Relaxed structures from a DFT study of the aqueous cleavage of the Si-O bond of Si(OH)3-OH by HF2⁻; 4 further explicit waters

They can include metastable forms and fragments. Learned potentials proposed many of the starting structures.

The reactants' complex (2 F, 13 H, 8 O and 1 Si atoms, charge -1, singlet), relaxed in B3LYP-D4 in a continuum of water:
24
pbc="F F F"
O -0.216 -2.596 0.795
Si 0.404 -1.448 -0.181
O 0.854 -0.169 0.761
O -0.655 -0.929 -1.317
O 1.675 -2.154 -0.924
F 0.211 2.969 -1.489
F 1.971 1.69 -0.702
O -1.932 1.394 -0.768
O -1.409 0.88 1.948
O 2.995 -0.202 -2.288
O -2.316 -1.709 2.275
H -0.997 -2.343 1.353
H 1.293 0.581 0.277
H -1.162 -0.092 -1.135
H 2.204 -1.541 -1.497
H 1.021 2.398 -1.141
H -1.236 2.032 -1.033
H -1.877 1.364 0.212
H -1.285 1.523 2.663
H -0.504 0.605 1.665
H 2.664 -0.076 -3.19
H 2.655 0.574 -1.779
H -2.271 -2.002 3.198
H -2.088 -0.749 2.298

The products' complex (2 F, 13 H, 8 O and 1 Si atoms, charge -1, singlet), relaxed in B3LYP-D4 in a continuum of water:
24
pbc="F F F"
O -1.75 0.879 1.037
Si -0.366 1.503 1.586
O 0.486 0.573 2.603
O 0.603 2.055 0.397
O 1.687 -1.511 1.494
F -1.759 -1.148 -0.44
F -0.827 2.757 2.495
O 2.181 -0.037 -0.808
O -0.347 2.307 -2.064
O -0.509 -3.029 0.831
O -0.154 -0.399 -2.29
H -1.753 0.057 0.44
H 0.958 -0.23 2.225
H 0.199 2.24 -0.501
H 1.935 -1.094 0.634
H 0.93 -2.11 1.274
H 1.44 -0.268 -1.414
H 1.85 0.77 -0.365
H -1.276 2.581 -2.119
H -1.03 -3.254 1.616
H -0.809 -0.747 -1.614
H -1.038 -2.328 0.356
H -0.303 -0.902 -3.104
H -0.349 1.337 -2.266

An intermediate (2 F, 13 H, 8 O and 1 Si atoms, charge -1, singlet), relaxed in B3LYP-D4 in a continuum of water:
24
pbc="F F F"
O -0.486 -0.358 -1.055
Si -1.308 1.049 -0.405
O -2.303 0.08 0.566
O 0.17 1.579 0.204
O -1.856 1.475 -1.934
F 2.936 -1.312 1.247
F -2.073 2.479 0.268
O 1.792 0.051 -2.602
O 2.851 1.07 -0.171
O -1.245 -1.7 2.359
O 0.768 -2.024 0.584
H 0.359 -1.382 -0.07
H -2.956 0.597 1.061
H 0.095 2.411 0.693
H -2.41 2.269 -1.933
H -1.685 -1.078 1.727
H 2.347 0.406 -1.875
H 0.934 -0.101 -2.145
H 3.005 0.257 0.351
H 1.896 1.266 -0.02
H -1.84 -2.463 2.421
H 1.96 -1.624 0.966
H -1.07 -0.929 -1.574
H 0.119 -2.018 1.336

An intermediate (2 F, 13 H, 8 O and 1 Si atoms, charge -1, singlet), relaxed in B3LYP-D4 in a continuum of water:
24
pbc="F F F"
O 1.701 -1.33 -2.062
Si 0.755 0.043 -1.956
O 1.282 1.336 -1.073
O -0.809 0.065 -2.566
O 0.002 -0.814 -0.454
F 1.404 0.695 -3.395
F -1.621 0.231 1.195
O 1.477 -1.906 1.433
O -2.923 1.103 -0.989
O -0.63 -1.334 3.072
O 0.436 1.831 1.504
H 2.327 -1.305 -2.8
H 0.998 1.438 -0.135
H -0.864 0.471 -3.443
H 0.647 -1.24 0.189
H -0.695 -0.366 0.126
H 0.81 -1.717 2.143
H 2.252 -1.369 1.66
H -2.247 0.763 -1.612
H -2.557 0.837 -0.115
H -0.434 -0.786 3.847
H -1.067 -0.723 2.424
H 0.166 2.761 1.541
H -0.41 1.315 1.465
